potassium zinc fluoride (K<sub>2</sub>ZnF<sub>4</sub>) in I4/mmm, tetragonal; r²SCAN; electron Fröhlich coupling constant: 4.51; e⁻ polaron binding energy: 198 meV; effective mass of the electron polaron: 1.6 m₀; Fröhlich coupling constant α for holes: 7.78; effective longitudinal optical phonon frequency: 41 meV
manganese scandium aluminum sulfide (MnScAlS<sub>4</sub>) in Imma, orthorhombic; r²SCAN; vibrational free energy F<sub>vib</sub> at T = 50 K: 43 meV per atom; vibrational free energy F<sub>vib</sub> at T = 100 K: 40 meV per atom; vibrational free energy F<sub>vib</sub> at T = 200 K: 27 meV per atom; vibrational free energy F<sub>vib</sub> at T = 298 K: 4 meV per atom; vibrational free energy F<sub>vib</sub> at T = 600 K: -107 meV per atom; vibrational free energy F<sub>vib</sub> at T = 1000 K: -313 meV per atom